Compound, Case, Functional, Remark, Harmonic vibrational wavenumber ν̃ [cm⁻¹]
(101)-oriented alpha-cristobalite SiO2 with 4.9 Q3 Si-OH surface sites per nm², "band of the wag of CH2 bonded to C and Zn (mixed with the rock of CH3 bonded to C; one mode per cell) at the reacting site after the step Hf-O-H* + ZnEt2 → Hf-O-ZnEt* + C2H6 (earlier: HfCl4 binds at O-H and loses Cl as HCl, then H2O replaces the grafted group's Cl with OH, releasing HCl (three times)), in-plane cell area of 1.6 nm²", rev-vdW-DF2, such values missed their lab check in r2SCAN+rVV10; the product may have lower forms, 1170